First-principles data

a shorted capacitor of polar (Pca21) ZrO2 (001) between W(110) electrodes, 8 cation planes thick, bcc W strained to fit the film, abrupt single-domain model, polarization counted from cubic fluorite, with 1/2 H added for each outermost cation at its top interface, polarized away from the top interface; PBEsol on r2SCAN+rVV10 geometries (remark: not checked against measurements); change in electron barrier height at the top interface relative to the stoichiometric interface: -0.02 eV
Pt(111)/Pca2_1-Hf0.5Zr0.5O2(111)/Pt(111) junction in short circuit, 6 cation planes thick, ordered alloy, fcc Pt strained to fit the film, abrupt single-domain model, polarization counted from cubic fluorite, with Nb in place of all the outermost cations and 1/2 O added for each outermost cation at its top interface, polarized toward the top interface; TASK on r2SCAN+rVV10 geometries (remark: not checked against measurements; an electrode reconstructed; rough, as the potential in the film isn't linear; the film became distorted at an interface; an electrode reconstructed in the reference capacitor); change in electron barrier height at the top interface relative to the stoichiometric interface: -0.49 eV
Rh(111)/Pca2_1-Hf0.5Zr0.5O2(111)/Rh(111) junction in short circuit, 6 cation planes thick, ordered alloy, fcc Rh strained to fit the film, abrupt single-domain model, polarization counted from cubic fluorite, with 1/2 O added for each outermost cation at its top interface, polarized toward the top interface; TASK on r2SCAN+rVV10 geometries (remark: not checked against measurements); change in electron barrier height at the top interface relative to the stoichiometric interface: 0.77 eV
Mo(110)/w-Al0.67Sc0.33N(0001)/Mo(110) capacitor in short circuit, 8 cation planes thick, ordered alloy with zigzag chains of the rarer cation, bcc Mo strained to fit the film, abrupt single-domain model, with 1/3 H added for each outermost cation at its top interface, polarized away from the top interface; RPBE on r2SCAN+rVV10 geometries (remark: not checked against measurements); change in electron barrier height at the top interface relative to the stoichiometric interface: 0.04 eV
a shorted capacitor of polar (Pca21) HfO2 (001) between Ti-ended TiN(111) electrodes, 8 cation planes thick, rock-salt TiN strained to fit the film, abrupt single-domain model, polarization counted from cubic fluorite, with 1/2 O added and 1/2 H added for each outermost cation at its top interface, polarized away from the top interface; LDA on r2SCAN+rVV10 geometries (remark: not checked against measurements); change in electron barrier height at the top interface relative to the stoichiometric interface: -0.01 eV
short-circuited Mo(110)/ZrO2(001)/Mo(110) capacitor with a polar Pca2_1 film, 8 cation planes thick, bcc Mo strained to fit the film, abrupt single-domain model, polarization counted from cubic fluorite, with 1/2 O removed and 1/2 F added for each outermost cation at its top interface, polarized away from the top interface; PBEsol on r2SCAN+rVV10 geometries (remark: not checked against measurements); change in electron barrier height at the top interface relative to the stoichiometric interface: -0.01 eV
a shorted capacitor of polar (Pca21) HfO2 (001) between W(110) electrodes, 8 cation planes thick, bcc W strained to fit the film, abrupt single-domain model, polarization counted from cubic fluorite, with 1/2 H added for each outermost cation at its top interface, polarized toward the top interface; LDA on r2SCAN+rVV10 geometries (remark: not checked against measurements); change in electron barrier height at the top interface relative to the stoichiometric interface: -0.14 eV
short-circuited Ru(0001)/HfO2(111)/Ru(0001) capacitor with a polar Pca2_1 film, 6 cation planes thick, hcp Ru strained to fit the film, abrupt single-domain model, polarization counted from cubic fluorite, with 1/2 O removed and 1/2 N added for each outermost cation at its top interface, polarized toward the top interface; PBEsol on r2SCAN+rVV10 geometries (remark: not checked against measurements); change in electron barrier height at the top interface relative to the stoichiometric interface: -0.34 eV